First-principles data

We ran DFT (r2SCAN) on Sc16Cu32Ga15As in Im-3m and found that its net magnetization is 0.0 μ_B/atom.
When sodium metasilicate in Cmc2_1 is calculated with r²SCAN+rVV10, the net magnetization is 0.0 μ_B/atom.